DFT results

substrate-free HfO₂ film 2 cation layers thick, cut parallel to the (101) plane of the tetragonal P42/nmc crystal, 3.6 x 3.6 x 5.2 Å reference cell for hkl, uncovered surfaces by HSE06 on r²SCAN+rVV10 geometries (remark: not checked against measurements; the k-mesh can miss a band edge) -> bulk-referenced electron affinity (average of the two surfaces) 2.17 eV
vacuum-separated ZrO₂ (100) slab containing 6 cation planes and constructed from the antipolar orthorhombic structure (space group Pbca), indexed with a = 10.1 Å, b = 5.3 Å, c = 5.1 Å, coverage of 1 NH₃ per 27 Å² on each surface by HSE06 on r²SCAN+rVV10 geometries (remark: not checked against measurements; sensitive to the arrangement of H; the k-mesh can miss a band edge) -> bulk-referenced electron affinity (average of the two surfaces) 1.02 eV
substrate-free Hf₀.₅Zr₀.₅O₂ film with a thickness of 4 cation layers, cut parallel to the (001) plane of the polar Pca21 crystal, polar axis along c, alternating Hf and Zr planes, 1 OH⁻ adsorbed on the positive surface and 1 H⁺ on the negative surface per 26 Å² cell by r²SCAN+rVV10 (remark: not checked against measurements; sensitive to the arrangement of H; the k-mesh can miss a band edge) -> EA (bulk band edge, positive polar face) 2.37 eV, E_ea relative to the bulk conduction-band edge (negatively polarised face) 2.31 eV
free-standing (112)-oriented anatase TiO₂ film (I41/amd, 6 cation layers thick), HF adsorbed on both faces, 1 per 29 Å² on each by one-shot HSE06 on r²SCAN+rVV10 orbitals and geometries (remark: not checked against measurements; sensitive to the arrangement of H; one-shot gaps come out too wide in this compound; the k-mesh can miss a band edge) -> E_ea averaged over the two sides 4.69 eV, calculated energy band gap (counting any surface states) 4.3 eV